Computed values

| Compound | Symmetry | Method | Result |
|---|---|---|---|
| CaY4Se5 | R-3m | r²SCAN | states at the Fermi level per eV per atom of its element (Ca 3d) 0.19; states at the Fermi level per eV per atom of its element (Y 4d) 0.73; states at the Fermi level per eV per atom of its element (Se 4p) 0.058 |
| LaZn₄Ga₃ | No. 123 | r²SCAN | states at the Fermi level per eV per atom of its element (La 5d) 0.46; states at the Fermi level per eV per atom of its element (La 4f) 0.089; states at the Fermi level per eV per atom of its element (Zn 3d) 0.010; states at the Fermi level per eV per atom of its element (Ga 4s) 0.030; states at the Fermi level per eV per atom of its element (Ga 4p) 0.31 |
| Pd4SnSi3 | Pm | r²SCAN | states at the Fermi level per eV per atom of its element (Pd 4d) 0.16; states at the Fermi level per eV per atom of its element (Sn 5s) 0.062; states at the Fermi level per eV per atom of its element (Sn 5p) 0.25; states at the Fermi level per eV per atom of its element (Si 3p) 0.26 |
| Ca₂Sc₂Sb₂O | No. 139 | r²SCAN | states at the Fermi level per eV per atom of its element (Ca 3d) 0.54; states at the Fermi level per eV per atom of its element (Sc 3d) 0.86; states at the Fermi level per eV per atom of its element (Sb 5s) 0.004; states at the Fermi level per eV per atom of its element (Sb 5p) 0.074; states at the Fermi level per eV per atom of its element (O 2p) 0.045 |
| Cu₁₅Ge₄ | No. 220 | r²SCAN | states at the Fermi level per eV per atom of its element (Cu 3d) 0.072; states at the Fermi level per eV per atom of its element (Ge 4s) 0.039; states at the Fermi level per eV per atom of its element (Ge 4p) 0.31 |
| Sr₂AuP₂ | No. 12 | r²SCAN+rVV10 | states at the Fermi level per eV per atom of its element (Sr 4d) 0.054; states at the Fermi level per eV per atom of its element (Au 5d) 0.008; states at the Fermi level per eV per atom of its element (P 3p) 0.021 |
| K₆HgO₂ | No. 162 | r²SCAN+rVV10 | states at the Fermi level per eV per atom of its element (Hg 5d) 0.001; states at the Fermi level per eV per atom of its element (O 2p) 0.13 |
| SrPd₄B | No. 62 | r²SCAN | states at the Fermi level per eV per atom of its element (Sr 4d) 0.20; states at the Fermi level per eV per atom of its element (Pd 4d) 0.16; states at the Fermi level per eV per atom of its element (B 2p) 0.29 |
| C₁₈H₁₂CuS₁₂ | No. 2 | r²SCAN+rVV10 | states at the Fermi level per eV per atom of its element (Cu 3d) 0.029; states at the Fermi level per eV per atom of its element (C 2p) 0.052; states at the Fermi level per eV per atom of its element (H 1s) 0.003; states at the Fermi level per eV per atom of its element (S 3p) 0.14 |
| Pd₄Zn | No. 166 | r²SCAN | states at the Fermi level per eV per atom of its element (Pd 4d) 0.78; states at the Fermi level per eV per atom of its element (Zn 3d) 0.007 |
| YMgRu | P-62m | r²SCAN | states at the Fermi level per eV per atom of its element (Y 4d) 0.47; states at the Fermi level per eV per atom of its element (Ru 4d) 0.77 |
| Pu₂Rh₃As | No. 166 | r²SCAN | states at the Fermi level per eV per atom of its element (Pu 6d) 0.44; states at the Fermi level per eV per atom of its element (Pu 5f) 1.45; states at the Fermi level per eV per atom of its element (Rh 4d) 0.29; states at the Fermi level per eV per atom of its element (As 4s) 0.053; states at the Fermi level per eV per atom of its element (As 4p) 0.12 |
| Zr₂RuGa₈ | No. 123 | r²SCAN | states at the Fermi level per eV per atom of its element (Zr 4d) 0.56; states at the Fermi level per eV per atom of its element (Ru 4d) 0.51; states at the Fermi level per eV per atom of its element (Ga 4s) 0.089; states at the Fermi level per eV per atom of its element (Ga 4p) 0.22 |
| Ni₈Ir | No. 139 | r²SCAN | states at the Fermi level per eV per atom of its element (Ni 3d) 0.97; states at the Fermi level per eV per atom of its element (Ir 5d) 0.69 |
| RhPdPtSn | No. 216 | r²SCAN | states at the Fermi level per eV per atom of its element (Rh 4d) 0.58; states at the Fermi level per eV per atom of its element (Pd 4d) 0.29; states at the Fermi level per eV per atom of its element (Pt 5d) 0.21; states at the Fermi level per eV per atom of its element (Sn 5s) 0.015; states at the Fermi level per eV per atom of its element (Sn 5p) 0.20 |
| Ce2CuGe6 | Amm2 | r²SCAN | states at the Fermi level per eV per atom of its element (Ce 5d) 0.35; states at the Fermi level per eV per atom of its element (Ce 4f) 1.07; states at the Fermi level per eV per atom of its element (Cu 3d) 0.072; states at the Fermi level per eV per atom of its element (Ge 4s) 0.028; states at the Fermi level per eV per atom of its element (Ge 4p) 0.21 |
| LaCo₂Ga₂B | No. 123 | r²SCAN | states at the Fermi level per eV per atom of its element (La 5d) 0.64; states at the Fermi level per eV per atom of its element (La 4f) 0.046; states at the Fermi level per eV per atom of its element (Co 3d) 0.43; states at the Fermi level per eV per atom of its element (Ga 4s) 0.020; states at the Fermi level per eV per atom of its element (Ga 4p) 0.25; states at the Fermi level per eV per atom of its element (B 2p) 0.11 |
| CaPd₂P₂ | No. 123 | r²SCAN | states at the Fermi level per eV per atom of its element (Ca 3d) 0.19; states at the Fermi level per eV per atom of its element (Pd 4d) 0.26; states at the Fermi level per eV per atom of its element (P 3p) 0.26 |
| Zr₂NiSi | No. 38 | r²SCAN | states at the Fermi level per eV per atom of its element (Zr 4d) 1.26; states at the Fermi level per eV per atom of its element (Ni 3d) 0.73; states at the Fermi level per eV per atom of its element (Si 3p) 0.27 |
| NbCoRhZn | No. 216 | r²SCAN | states at the Fermi level per eV per atom of its element (Nb 4d) 0.60; states at the Fermi level per eV per atom of its element (Co 3d) 0.29; states at the Fermi level per eV per atom of its element (Rh 4d) 0.37; states at the Fermi level per eV per atom of its element (Zn 3d) 0.008 |
| Ca₈PdAu₂ | No. 12 | r²SCAN | states at the Fermi level per eV per atom of its element (Ca 3d) 0.71; states at the Fermi level per eV per atom of its element (Pd 4d) 0.082; states at the Fermi level per eV per atom of its element (Au 5d) 0.047 |
| CuAl2Se3S | P1 | r²SCAN | states at the Fermi level per eV per atom of its element (Cu 3d) 0.62; states at the Fermi level per eV per atom of its element (Al 3p) 0.023; states at the Fermi level per eV per atom of its element (Se 4p) 0.37; states at the Fermi level per eV per atom of its element (S 3p) 0.22 |
| TiWCrMn | F-43m | r²SCAN | states at the Fermi level per eV per atom of its element (Ti 3d) 0.44; states at the Fermi level per eV per atom of its element (W 5d) 0.19; states at the Fermi level per eV per atom of its element (Cr 3d) 0.80; states at the Fermi level per eV per atom of its element (Mn 3d) 0.50 |
| SrNi₅Ge₃ | No. 63 | r²SCAN | states at the Fermi level per eV per atom of its element (Sr 4d) 0.30; states at the Fermi level per eV per atom of its element (Ni 3d) 0.52; states at the Fermi level per eV per atom of its element (Ge 4s) 0.035; states at the Fermi level per eV per atom of its element (Ge 4p) 0.34 |
| CoPt12Ga3 | P4/mmm | r²SCAN | states at the Fermi level per eV per atom of its element (Co 3d) 0.42; states at the Fermi level per eV per atom of its element (Pt 5d) 0.80; states at the Fermi level per eV per atom of its element (Ga 4s) 0.096; states at the Fermi level per eV per atom of its element (Ga 4p) 0.087 |
| Nb4MoRh | P2/m | r²SCAN | states at the Fermi level per eV per atom of its element (Nb 4d) 0.70; states at the Fermi level per eV per atom of its element (Mo 4d) 0.72; states at the Fermi level per eV per atom of its element (Rh 4d) 0.64 |
| CuAl₆Si₂ | No. 189 | r²SCAN | states at the Fermi level per eV per atom of its element (Cu 3d) 0.10; states at the Fermi level per eV per atom of its element (Al 3p) 0.22; states at the Fermi level per eV per atom of its element (Si 3p) 0.18 |
| Zr₆AgBi | No. 69 | r²SCAN | states at the Fermi level per eV per atom of its element (Zr 4d) 1.06; states at the Fermi level per eV per atom of its element (Ag 4d) 0.055; states at the Fermi level per eV per atom of its element (Bi 6s) 0.024; states at the Fermi level per eV per atom of its element (Bi 6p) 0.28 |
| Nb₃V₂Mo₃ | No. 71 | r²SCAN | states at the Fermi level per eV per atom of its element (Nb 4d) 0.47; states at the Fermi level per eV per atom of its element (V 3d) 1.18; states at the Fermi level per eV per atom of its element (Mo 4d) 0.50 |
| Zr3Ti | P63/mmc | r²SCAN | states at the Fermi level per eV per atom of its element (Zr 4d) 0.63; states at the Fermi level per eV per atom of its element (Ti 3d) 1.06 |
| Cr₃Ni₇ | No. 12 | r²SCAN | states at the Fermi level per eV per atom of its element (Cr 3d) 0.98; states at the Fermi level per eV per atom of its element (Ni 3d) 1.10 |
| Nb₃O | No. 167 | r²SCAN | states at the Fermi level per eV per atom of its element (Nb 4d) 0.74; states at the Fermi level per eV per atom of its element (O 2p) 0.041 |